Within r2SCAN+rVV10 on rescaled PBEsol geometries, the step edge parallel to [1-10] between (110) terraces of Mo in Im-3m (obtained from the unreconstructed stepped (7 7 -2) surface with single-layer steps and 10.9 Å terraces) (remark: this method missed its lab check) is found to have a step energy per repeat unit along the edge of 876 meV and a ledge energy per unit length of 196.8 meV/Å.

Te-site Ni in free-standing 2H-MoTe2 single layer was studied in r2SCAN+rVV10, where its thermodynamically stable charge state with the Fermi level at mid-gap equals 0.00 e.

one H2 molecule on free-standing monolayer h-BN with a ten-atom hole (two fused rings) whose 8 rim atoms each carry one H (the relaxed defect's two sides differ, and one is called the upper) was studied in r2SCAN+rVV10, where its ZPE correction (permeation TS minus free-gas reference) equals 0.069 eV.

MoO2Cl2 adsorbed on a full inhibitor layer of butanoic acid (bound by nPrCOOH + NH2* → C4H7O2* + NH3; 4.3 per nm²) on amorphous Si3N4 surface with 4.3 NH2 nm⁻² and 4.3 NH nm⁻² (simulation cell cross-section 1.16 nm²) was studied in transition-state theory on optB88-vdW//r2SCAN+rVV10 (remark: not checked against measurements; one patch of a glass that a learned potential made; the slab has a lower form; with estimated vibrations), where its Arrhenius activation energy E_a,des for desorption of the intact molecule, T = 400 °C equals 0.97 eV, its log10 k_des (k_des in s⁻¹) for desorption of the intact molecule at 250 °C equals 8.1, its log10 k_des (k_des in s⁻¹) for desorption of the intact molecule at 400 °C equals 10.2 and its log10 k_des (k_des in s⁻¹) for desorption of the intact molecule at 550 °C equals 11.5.

hydrogen interstitial in a-InGaZnO4 (simulation cell of 168 atoms, sample ID 6) was studied in DD-PBE0 (remark: a learned potential made the glass; not checked against measurements), where its E_CBM − ε(+1/-1) for the lowest-energy site at each q (hydride only at q = -1) equals -0.55 eV and its (+1/-1) charge transition level below the conduction band minimum, between the most stable site of each charge state equals -0.39 eV.

the gas-phase dissociative ionization e⁻ + α-terpinene → C10H15 (SMILES C[C](C)C1=CC=C(C)CC1) + H⁺ + 2 e⁻ (parent molecule: 1-isopropyl-4-methyl-1,3-cyclohexadiene) was studied in B2GP-PLYP-D3(BJ)//ωB97X-D3(BJ) (remark: this method's mean absolute error is over its lab check's limit; spin-contaminated), where its thermochemical reaction threshold ΔE(0 K) equals 16.87 eV.

Cl on O's site in amorphous In-Zn oxide (In:Zn = 1:3) (at an O site originally bonded to In at 2.08 Å, In at 2.11 Å, Zn at 2.15 Å, In at 2.35 Å) was studied in HSE06 hybrid DFT (remark: a learned potential made the glass; not checked against measurements; one site in one model), where its reaction energy for filling the oxygen vacancy with ½Cl2 (charge state 0 → +1, Fermi level at the CBM, negative if favorable) equals -1.13 eV and its reaction energy for filling the oxygen vacancy with ½Cl2 (charge state +2 → +1, Fermi level at the CBM, negative if favorable) equals -0.63 eV.

Bis(diethylamino)silane adsorbed on a full inhibitor layer of (dimethylamino)trimethylsilane (bound by SiMe3(NMe2) → SiC5H14N* + ½ H2; 1.9 per nm²), less one molecule per cell, on clean Ru(0001) (simulation cell cross-section 1.57 nm²) was studied in optB88-vdW//r2SCAN+rVV10 (remark: not checked against measurements; the inhibitors move aside, over an unknown barrier), where its molecular adsorption energy (negative if bound) equals -3.39 eV.

gaseous FeO2 (name: iron dioxide) was studied in ωB97M-V//ωB97X-D3(BJ) (remark: not checked against measurements; a ground state's spin is unsure; spin-contaminated), where its negative-ion vertical detachment energy equals 3.23 eV.

gaseous ReCl4⁺ (triplet, cation of: rhenium tetrachloride) was studied in ωB97X-D3(BJ), where its rhenium–chlorine distance (centre to ligand) equals 2.158 Å, its narrowest Cl–Re–Cl angle equals 109 degrees and its maximum Cl-Re-Cl angle equals 110 degrees.

Within DD-PBE0 on r2SCAN+rVV10 geometries, a rutile TiO2 supercell (8 formula units) with 1 Sc and 1 V substituting for Ti atoms (lowest in energy of the arrangements tried, cell shape and volume relaxed, space group P1) (remark: not checked against measurements) is found to have a theoretical band gap of 2.96 eV.

the gallium nitride GaN in P6_3mc (wurtzite phase, under pure shear stress on the (0001) plane in the [2-1-10] direction) was studied in r2SCAN meta-GGA (remark: this method missed its lab check), where its ideal shear strength (ISS) taken as the first peak in true stress equals 19.6 GPa and its theoretical shear strength normalised by the shear modulus equals 0.202.

Within HSE06 hybrid DFT, N occupying the oxygen site in amorphous 3:1:1 In-Ga-Zn oxide (O site originally coordinated by Ga (1.83 Å) and two In (2.07 and 2.20 Å)) (remark: a learned potential made the glass; not checked against measurements, and a related check on crystals missed; a single hole may be bound too weakly; one site in one model) is found to have a transition level ε(0/+) measured down from the CBM of 0.63 eV, a transition level ε(−/0) measured down from the CBM of 0.16 eV, a transition level ε(0/+) measured from the VBM of 1.56 eV and a transition level ε(−/0) measured from the VBM of 2.03 eV.

the gas-phase dissociation CrOF⁻ → CrO⁻ + F was studied in ωB97M-V//ωB97X-D3(BJ) (remark: not checked against measurements; a ground state's spin is unsure), where its 0 K dissociation energy equals 6.01 eV.

Within PBEsol on r2SCAN+rVV10 geometries, polar orthorhombic Pca2₁ HfO2 with Al on an Hf site paired with a vacant O site at the 180° domain wall on (010) (for a complex in the +1 charge state at (0, 0, 0) and (0.25, -0.25, 0.25) of the nonpolar parent cell, 3-fold oxygen site, one complex per 53 Å² of Pbca-like wall, tetragonal distortion inverted, polar layers in registry) (remark: not checked against measurements; uncorrected for its images' field, which can attract the wall) is found to have a domain-wall binding energy of the defect (positive = bound) of -0.003 eV and an abs(ΔE) between the two domains of 0.001 eV.

Within scalar-relativistic ωB97M-V, a two-atom system of uncharged P and Rb in free space (lowest-energy electronic solution found, vs. two non-interacting atoms) (remark: not checked against measurements) is found to have an interaction energy at a separation of 0.2 Å of 10362.2 eV, an interaction energy at a separation of 0.25 Å of 6383.1 eV, an interaction energy at a separation of 0.3 Å of 4153.7 eV, an interaction energy at a separation of 0.35 Å of 2851.1 eV, an interaction energy at a separation of 0.4 Å of 2050.7 eV and an interaction energy at a separation of 0.45 Å of 1520.8 eV.

One H2 molecule in amorphous SiOₓ with x = 1.75 (modelled as Si40O70) (at one cell's bottleneck, in a ring of 8 Si and 7 O atoms, centred 2.19 Å from the nearest atom of the undisturbed glass, closest contact H to O 2.22 Å, at the transition state) was studied in r2SCAN+rVV10 (remark: the glass is a bond-switching model), where its maximum guest harmonic frequency in the frozen-host approximation equals 4490 cm^-1, its 2nd highest harmonic frequency from the guest-only partial Hessian equals 640 cm^-1, its harmonic vibrational frequency of the guest's 3rd highest mode with the glass atoms frozen equals 570 cm^-1, its harmonic vibrational frequency of the guest's 4th highest mode with the glass atoms frozen equals 340 cm^-1 and its harmonic vibrational frequency of the guest's 5th highest mode with the glass atoms frozen equals 190 cm^-1.

An O atom (bonded to 1 Ga and 2 Zn; 3.12 Å from the defect) at an O vacancy holding one H (charge -1; as H on metal; the missing O was bonded to 1 Ga and 3 Zn; nearest metals Zn at 1.4 Å, Zn at 1.4 Å, Zn at 1.6 Å, Zn at 3.4 Å and Zn at 3.4 Å) in amorphous In-Ga-Zn-O (In:Ga:Zn = 1:3:6) was studied in HSE06 on r2SCAN geometries (remark: such values missed their lab check; a learned potential made the glass; metals trap two of the electrons, and in HSE06 such forms are almost never as stable as charge +1), where its C_Q(¹⁷O) equals 5.00 MHz.

Within ωB97M-V/SMD//B3LYP-D4 with 12 explicit outer waters, [CuF2(OH)(H2O)2]⁻ in aqueous solution (square pyramidal, doublet) is found to have an intrinsic atomic orbital charge summed over the explicit outer waters of -0.27 e.

Within RPBE on rescaled PBEsol geometries, F atom adsorption on the (111) surface of Cu in Fm-3m (unreconstructed (332) vicinal face with 11.7 Å terraces, close-packed B ledges (triangular microfacets) decorated with one fluorine atom per 7.6 Å, each attached to 2 Cu of the ledge's top edge) (remark: not checked against measurements) is found to have an energy relative to the most stable terrace site of -0.34 eV.

XeF2 adsorbed on α-cristobalite SiO2(101) with 2.4 OSiMe3 and 2.4 OH per nm² (coverage 0.61 per nm², reacted: split into Xe (unbound), F (on Si) and CH3F (with CH3 from the surface, unbound), 2 Xe-F bonds opened) was studied in rev-vdW-DF2//r2SCAN+rVV10 (remark: not checked against measurements; one of several forms of this termination; other products may be lower), where its reactive adsorption energy from the gas (negative if exothermic) equals -4.99 eV.

Within r2SCAN+rVV10, the clean α-Al2O3(0001) surface with an adsorbed Mo_3 cluster (not reacted with the substrate) (remark: this method missed its lab check; the flat form isn't level) is found to have an energy of the heaped or upright form less the flat-lying form of 0.35 eV.

Within optB88-vdW//rev-vdW-DF2, C/CoSi(100) (Co/Si termination, Si precoverage 12.8 nm⁻²) (cell cross-section 1.17 nm^2) (remark: the same calculation in rev-vdW-DF2 missed its lab check on clean surfaces; the surface itself rearranges) is found to have an E_form using CH4 gas and H2 gas as references of 2.24 eV and a change in adsorption energy relative to the clean surface (positive = weaker binding) of -0.28 eV.

P at the Rh(111)/TaN(0001) coincidence interface with Ta-terminated WC-type TaN (substituting on the most compressed Rh site, one solute atom per 1.00 nm², matched at 16:13 surface cells, rotated by 13.9°, TaN strained by 1.5% and 1.5%) was studied in r2SCAN meta-GGA (remark: not checked against measurements; an idealized interface, with no sites tried inside the TaN), where its segregation energy relative to a substitutional site in bulk Rh (negative = favorable segregation) equals -0.22 eV.

An O atom (bonded to 1 In, 1 Ga and 1 Zn at 1.86 to 2.14 Å) in amorphous In-Ga-Zn-O (In:Ga:Zn = 2:2:1) (defect-free, melt-quenched sample 2) was studied in r2SCAN meta-GGA (remark: such values missed their lab check; a learned potential made the glass), where its C_Q(¹⁷O) equals 4.63 MHz and its quadrupolar asymmetry parameter η_Q equals 0.89.

I atom transfer from adsorbed SiHI2 to the Si-terminated C54-TiSi2(111) surface, leaving SiHI* was studied in harmonic transition-state theory on RPBE//rev-vdW-DF2, where its base-10 logarithm of the forward reaction rate constant in s⁻¹ at 200 °C equals 12.0, its base-10 logarithm of the forward reaction rate constant in s⁻¹ at 300 °C equals 12.0, its base-10 logarithm of the forward reaction rate constant in s⁻¹ at 400 °C equals 12.1 and its log10 of the site-normalized backward rate constant in s⁻¹ at unit coverages, 300 °C equals 9.4.

Within r2SCAN meta-GGA, Pb at the Σ5 symmetric tilt grain boundary on the (210) plane with [001] tilt axis in fcc Al (Al-site substitution, d = 1.3 Å from the GB plane, GB area per solute 0.89 nm²) (remark: this method missed its lab check) is found to have a segregation energy relative to a substitutional site in bulk Al (negative = favorable segregation) of -0.70 eV.

Within r2SCAN on r2SCAN+rVV10 geometries, a surface Co atom (bonded to 7 Si, and to Si of the adsorbate; 0.4 Å below the adsorbate-free surface's top heavy atom) beside reacted SiF4 (split into F3Si (on Co) and F (on Si)) on CoSi2(111) without adsorbates, its outer trilayer consisting of one Co plane between two Si planes (surface coverage 0.91 nm⁻²) (remark: other products may be lower) is found to have a ground-state QTAIM charge of Co of -1.12 e and a Bader charge on Co in the core-hole state, including the charge of the hole of -0.83 e.

Within ωB97M-V//ωB97X-D3(BJ), the gas-phase dissociative ionization e⁻ + CF3CH2CH3 → CF3CH2CH2 + H⁺ + 2 e⁻ (parent molecule: 1,1,1-trifluoropropane) is found to have a thermochemical reaction threshold ΔE(0 K) of 17.81 eV.

A full inhibitor layer of pyridine (bound by pyridine → pyridine*) on amorphous Ta2O5 with 4.7 OH per 100 Å² of surface (lateral cell area 1.27 nm², 1.6 molecules per square nanometre) was studied in transition-state theory on HSE06-D3(BJ)//r2SCAN+rVV10 (remark: r2SCAN+rVV10 missed its lab check on layers' densities and losses; one more molecule would fit; one patch of a glass that a learned potential made; the slab has a lower form), where its log10 k_des (k_des in s⁻¹) for desorption of the intact molecule at 150 °C equals 2.9, its log10 k_des (k_des in s⁻¹) for desorption of the intact molecule at 250 °C equals 5.7, its log10 k_des (k_des in s⁻¹) for desorption of the intact molecule at 350 °C equals 7.5 and its log10 k_des (k_des in s⁻¹) for desorption of the intact molecule at 450 °C equals 8.8.

A C atom (in C5H7O; bonded to O and 2 C) of reacted acetylacetone (enol) (split into C5H7O (on Si) and OH (on Si)) on bare Si(100), with buckled dimers (p(2×2)) (coverage 0.85 per nm²) was studied in HSE06 ΔSCF on r2SCAN+rVV10 geometries (remark: not checked against measurements; other products may be lower; less sure, as electrons probably drifted into a level that the hole pulls down), where its C 1s core-level shift relative to C bonded to O and 2 C in gas-phase Hacac (heavy-atom neighbors at 1.25, 1.43 and 1.50 Å) equals -1.46 eV.

Within r2SCAN-D4//ωB97X-D3(BJ), dissociative electron attachment to gas-phase As(CF3) giving CF3⁻ and As (remark: not checked against measurements) is found to have a thermochemical reaction threshold ΔE(0 K) of 0.78 eV.